Simulation summary

According to GGA-PBE, ordered PbS₀.₅Se₀.₅ [P2₁/m] (-1.2% [001] uniaxial strain) has a largest Pb–ligand distance in the first coordination shell of 3.112 angstrom and a mean strain normal to the load axis of 0.405 %. At the GGA-PBEsol level, BaPb₂Zr₃O₉ [Amm2] (+3% [100] uniaxial strain) shows a largest Pb–ligand distance in the first coordination shell of 2.350 angstrom and a mean strain normal to the load axis of -0.677 %. According to r²SCAN, RbPbI2Br [Pmmm] (at 6 GPa) has a largest Pb–ligand distance in the first coordination shell of 3.102 angstrom and a volumetric strain of -20.47 %. At the GGA-PBEsol level, Sn₃Pb₃Si₂ [Pmm2] (at 0.5 gigapascals) shows a largest Pb–ligand distance in the first coordination shell of 2.953 angstrom and a volumetric strain of -1.127 %. According to GGA-PBEsol, MgPb2Se2Te [Imm2] (+0.75% biaxial strain in the (010) plane) has a largest Pb–ligand distance in the first coordination shell of 3.271 angstrom and an out-of-plane strain normal to (010) of -0.168 %. At the r2SCAN+rVV10 level, PbGe₃Se₄ [Pm] (ε_biax = +1.5% in the (001) plane) shows a largest Pb–ligand distance in the first coordination shell of 3.547 angstrom and an out-of-plane strain normal to (001) of -0.660 %. According to GGA-PBEsol, PbSi5 [C2/m] (+2% biaxial strain in the (010) plane) has a largest Pb–ligand distance in the first coordination shell of 2.685 angstrom and an out-of-plane strain normal to (010) of -1.311 %. According to GGA-PBE, PbGe₃Si₂N₈ [Pm] (-3.6% [010] uniaxial strain) has a largest Pb–ligand distance in the first coordination shell of 2.172 angstrom and a mean strain normal to the load axis of 0.618 %.